First-principles data

Q: What does HSE06 hybrid DFT give for YGaAlN3 (P3m1, no. 156)?
A: The calculated band-gap energy is 2.87 eV.